Crystal & Space group & Method & Result \\
\hline
tetragonal Ca2 K2 P1 Sb1 & P4mm, No. 99 & r2SCAN+rVV10 & K 3p electron count per atom (filled states) 6.0; occupied K 3p band center relative to the valence band maximum -14.34 eV; Sb 5s electron count per atom (filled states) 1.8; occupied Sb 5s band center relative to the valence band maximum -7.48 eV; Sb 5p electron count per atom (filled states) 4.9; occupied Sb 5p band center relative to the valence band maximum -0.52 eV \\
RbCoPuCl6 & P312 & r2SCAN+U & Rb 4p electron count per atom (filled states) 6.0; occupied Rb 4p band center relative to the valence band maximum -9.99 eV; Co 3d electron count per atom (filled states) 7.2; occupied Co 3d band center relative to the valence band maximum -3.98 eV; Pu 6d electron count per atom (filled states) 1.7; Pu 5f electron count per atom (filled states) 5.2 \\
rhombohedral Co2 Ni1 Sc4 & R-3m, No. 166 & r²SCAN & Sc 3d electron count per atom (filled states) 1.9; scandium 3d band centre (filled states only, Fermi level at zero) -1.69 eV; Co 3d electron count per atom (filled states) 8.0; cobalt 3d band centre (filled states only, Fermi level at zero) -1.61 eV; Ni 3d electron count per atom (filled states) 8.8; nickel 3d band centre (filled states only, Fermi level at zero) -2.18 eV \\
monoclinic Cs2 O7 P2 Rb2 & C2/m, No. 12 & r²SCAN & O 2p electron count per atom (filled states) 5.1; occupied O 2p band center relative to the valence band maximum -2.23 eV \\
FeRh14Cu & Amm2 & r²SCAN & Fe 3d electron count per atom (filled states) 6.4; iron 3d band centre (filled states only, Fermi level at zero) -3.77 eV; Rh 4d electron count per atom (filled states) 8.2; rhodium 4d band centre (filled states only, Fermi level at zero) -3.08 eV; Cu 3d electron count per atom (filled states) 9.7; copper 3d band centre (filled states only, Fermi level at zero) -2.76 eV \\
monoclinic C9H6FNO2 & P21/c, No. 14 & r2SCAN+rVV10 & C 2p electron count per atom (filled states) 2.6; occupied C 2p band center relative to the valence band maximum -5.22 eV; H 1s electron count per atom (filled states) 0.6; occupied H 1s band center relative to the valence band maximum -6.90 eV; O 2p electron count per atom (filled states) 4.6; occupied O 2p band center relative to the valence band maximum -4.65 eV \\
CuAu-ordered InGaP2 & P-4m2 & r²SCAN & In 5s electron count per atom (filled states) 1.0; occupied In 5s band center relative to the valence band maximum -6.09 eV; In 5p electron count per atom (filled states) 1.7; Ga 4s electron count per atom (filled states) 1.0; occupied Ga 4s band center relative to the valence band maximum -7.19 eV; Ga 4p electron count per atom (filled states) 1.8 \\
monoclinic Ba2 In3 Pt1 & Cm, No. 8 & r²SCAN & In 5p electron count per atom (filled states) 2.4; indium 5p band centre (filled states only, Fermi level at zero) -2.15 eV \\